zincblende gallium arsenide (F-43m), Ga(As)-Se(As) complex, charge -1, atom: As with 4 Ga at 2.43 to 2.48 Å, 4.0 Å from the defect
functional: DFT (r2SCAN)
Bader charge of As (ground state): -0.67 e
change in the Bader charge of As (from the perfect crystal): 0.00 e

zinc-blende AlAs (F-43m), interstitial H next to interstitial H, charge 0, atom: As with 4 Al at 2.46 to 2.49 Å, 2.5 Å from the defect
functional: DFT (r2SCAN)
Bader charge of As (ground state): -1.96 e
change in the Bader charge of As (from the perfect crystal): 0.03 e

aminated monoclinic HfO2(001) (bridging NH2: 3.8 nm⁻², bridging OH: 3.8 nm⁻²), As atom (bonded to 3 H, and to Hf of the surface) of intact adsorbed AsH3, surface coverage 0.95 nm⁻²
functional: r2SCAN on r2SCAN+rVV10 geometries
remark: the surface is metastable, as it has a lower form
Bader charge of As (ground state): 0.72 e
Bader charge of As (with the core hole, counting its charge): 0.57 e
adsorbate's gain of Bader electrons with the core hole (which overstates the charge transfer): 0.19

CuAu-I ordered InGaAs2 (P-4m2), Sn on In's site next to a vacancy of As, In and Ga in alternate (001) planes (the real alloy is mostly random), charge 0
functional: DFT (r2SCAN)
Bader charge of As (mean over 2 atoms 4.0 Å from the defect's centre): -0.67 e
Bader charge of As (one atom 4.2 Å from the defect's centre): -0.69 e
Bader charge of Ga (one atom 4.3 Å from the defect's centre): 0.66 e
Bader charge of As (one atom 4.4 Å from the defect's centre): -0.69 e
Bader charge of In (one atom 4.4 Å from the defect's centre): 0.70 e
Bader charge of Ga (one atom 4.4 Å from the defect's centre): 0.67 e